Computed values

1. hydroxylated m-HfO$_2$(-111) with 2.3 terminal and 2.3 bridging OH groups per nm², band of the umbrella of CH3 bonded to Si (3 modes per cell) at the reacting site after the step O-H* + SiMe3Cl → O-SiMe3* + HCl, 1.3 nm² cell: r2SCAN+rVV10 (remark: such values missed their lab check in r2SCAN+rVV10; the product may have lower forms) minimum harmonic wavenumber among the band's modes 1240 cm⁻¹, highest harmonic normal-mode frequency within the band 1269 cm⁻¹, harmonic vibrational wavenumber for light polarised along the surface normal 1268 cm⁻¹, harmonic frequency ω as probed by a surface-parallel IR field 1249 cm⁻¹
2. alpha-cristobalite SiO$_2$ (101) surface carrying 4.9 × 10¹⁴ single silanols/cm², band of the Si-O stretch of OH bonded to Si (mixed with the bend of OH bonded to Si; motion of the slab's own bonds; 3 modes per cell) at the reacting site before the step O-H* + SiMe2(NMe2)2 → O-SiMe(NMe2)2* + CH4, 1.6 nm² cell: r2SCAN+rVV10 (remark: such values missed their lab check in r2SCAN+rVV10) minimum harmonic wavenumber among the band's modes 891 cm⁻¹, highest harmonic normal-mode frequency within the band 917 cm⁻¹, harmonic vibrational wavenumber for light polarised along the surface normal 914 cm⁻¹, harmonic frequency ω as probed by a surface-parallel IR field 900 cm⁻¹
3. pristine (0001) face of beta-Si$_3$N$_4$, band of the symmetric C-H stretch of CH3 bonded to C (3 modes per cell) at the reacting site after the step Hf(NEtMe)4 → Hf(NEtMe)3* + NEtMe*, 1.5 nm² cell: r2SCAN+rVV10 (remark: such values missed their lab check in r2SCAN+rVV10; the product may have lower forms) minimum harmonic wavenumber among the band's modes 3004 cm⁻¹, highest harmonic normal-mode frequency within the band 3022 cm⁻¹, harmonic vibrational wavenumber for light polarised along the surface normal 3010 cm⁻¹, harmonic frequency ω as probed by a surface-parallel IR field 3016 cm⁻¹
4. H-covered 3C-SiC(001)-2×1, band of the bend of SiH bonded to two C and Si (the higher in wavenumber of 2 such; 3 modes per cell) at the reacting site before the step CH3(g) + H* → CH4(g) (at a surface Si atom), 1.5 nm² cell: r2SCAN+rVV10 (remark: less sure, as it couples to atoms that were held) minimum harmonic wavenumber among the band's modes 722 cm⁻¹, highest harmonic normal-mode frequency within the band 752 cm⁻¹
5. bare Ru(0001), band of the bend of CH bonded to two C and Ru (mixed with the bend of NH bonded to C and Ru; C-C stretch of CH bonded to two C and Ru; the 7th highest in wavenumber of 7 such; 5 modes per cell) at the reacting site after the step aniline → NHPh* + H* (aniline dissociates at a bond to H), 1.0 nm² cell: r2SCAN+rVV10 (remark: such values missed their lab check in r2SCAN+rVV10; the product may have lower forms) minimum harmonic wavenumber among the band's modes 746 cm⁻¹, highest harmonic normal-mode frequency within the band 810 cm⁻¹
6. clean, 2×1-reconstructed (001) face of silicon, band of the antisymmetric Si-Cl stretch of Cl bonded to Si (2 modes per cell) at the reacting site after the step SiHCl3(g) → SiCl3* + H* (at the two atoms of one dimer (bare Si and bare Si)), 2.4 nm² cell: r2SCAN+rVV10 (remark: the product may have lower forms) minimum harmonic wavenumber among the band's modes 552 cm⁻¹, highest harmonic normal-mode frequency within the band 580 cm⁻¹, harmonic vibrational wavenumber for light polarised along the surface normal 580 cm⁻¹, harmonic frequency ω as probed by a surface-parallel IR field 560 cm⁻¹
7. hydroxylated MgO(111), with 13.1 bridging OH per nm², band of the bend of OH bonded to three Mg (the higher in wavenumber of 2 such; 4 modes per cell) at the reacting site after the step O-H* + HfCl4 → O-HfCl3* + HCl, 0.9 nm² cell: r2SCAN+rVV10 (remark: such values missed their lab check in r2SCAN+rVV10; the product may have lower forms) minimum harmonic wavenumber among the band's modes 736 cm⁻¹, highest harmonic normal-mode frequency within the band 753 cm⁻¹, harmonic vibrational wavenumber for light polarised along the surface normal 750 cm⁻¹, harmonic frequency ω as probed by a surface-parallel IR field 744 cm⁻¹
8. hydroxyl-bearing (111) face of In$_2$O$_3$ (bixbyite structure) with 3.4 OH per nm² in bridging sites, band of the rock of CH3 bonded to Si (mixed with the antisymmetric Si-C stretch of CH3 bonded to Si; the 2nd highest in wavenumber of 3 such; 2 modes per cell) at the reacting site after the step O-H* + SiMe3(NMe2) → O-SiMe3* + HNMe2, 1.8 nm² cell: r2SCAN+rVV10 (remark: such values missed their lab check in r2SCAN+rVV10; noisy force constants; the product may have lower forms) minimum harmonic wavenumber among the band's modes 730 cm⁻¹, highest harmonic normal-mode frequency within the band 760 cm⁻¹